Na₃CeAc₂Se₆ (C2/m); r²SCAN+rVV10; largest magnetic moment from the spin density integrated over an atomic sphere: 1.02 μB
Fe₂Co₈Rh (C2/m); DFT (r2SCAN); ΔE_f: 0.0 eV/atom
HfNi₇ (Fm3̄m); DFT (r2SCAN); real part of the dielectric constant at a wavelength of 633 nm: -5.7; imaginary dielectric function ε_2(633 nm): 21
tetragonal magnesium orthotitanate; DFT (r2SCAN); effective mass of holes in the a–b plane: 4.9 m0; hole effective mass along the c axis: 4.7 m0
La₂FeCoGe₂C (Cm); DFT (r2SCAN); V_zz at the Fe nucleus: -2.84 ×10²¹ V/m²; η_Q(Fe): 0.50; V_zz at the Co nucleus: 1.88 ×10²¹ V/m²; η_Q(Co): 0.83; magnitude of e²qQ/h at the Co site: 19.1 MHz; highest nuclear quadrupole resonance frequency of cobalt: 3.79 MHz
Mn₃TiO₈ (P6₃mc); r²SCAN+U shifted to the HSE06 gap; direct absorption edge (α = 1 μm⁻¹): 3.43 eV; calculated onset energy in excess of the band gap E_g: 0.09 eV; direct absorption edge (α = 10 μm⁻¹): 3.67 eV; coefficient of direct absorption for 589 nm light: 0.00 per μm; ideal solar cell efficiency η (thickness L = 0.5 μm, direct absorption): 1.5 %
CrAu6Zn2 (P-1); DFT (r2SCAN); Cr-site μ_spin magnitude (incl. SOC): 3.69 μB
Ra₂CuPoO₆ (I4/mmm); DFT (r2SCAN); Cu-site μ_spin magnitude (incl. SOC): 0.53 μB